Calculated properties

α-MoSi2 (I4/mmm) was studied in Boltzmann equation in r2SCAN (remark: without scattering by electrons; metallic, and in good metals electrons carry most of the heat; the lattice part leaves out scattering by electrons, so may be too high), where its electronic thermal conductivity by Wiedemann Franz at 300 K (r2SCAN) equals 50.00 W/(m K), its ratio of the best direction's lattice thermal conductivity to the worst's at 300 K by the Boltzmann equation in r2SCAN equals 1.28, its lattice thermal conductivity in its worst direction at 300 K by the Boltzmann equation in r2SCAN equals 36.24 W/(m K) and its mean lattice thermal conductivity in r2SCAN at 300 K equals 39.6 W/(m K). When it is measured, the thermal conductivity is 58.9 W/(m K) (C11b).
NiAs-type aluminum arsenide was studied in Boltzmann equation in r2SCAN (remark: without scattering by electrons; metallic, and in good metals electrons carry most of the heat; the lattice part leaves out scattering by electrons, so may be too high), where its electronic thermal conductivity by Wiedemann Franz at 300 K (r2SCAN) equals 19.00 W/(m K), its ratio of the best direction's lattice thermal conductivity to the worst's at 300 K by the Boltzmann equation in r2SCAN equals 1.51, its lattice thermal conductivity in its worst direction at 300 K by the Boltzmann equation in r2SCAN equals 3.94 W/(m K) and its mean lattice thermal conductivity in r2SCAN at 300 K equals 4.6 W/(m K). When AlAs (sphalerite, F-43m) is measured, the thermal conductivity is 84 W/(m K) (300 K).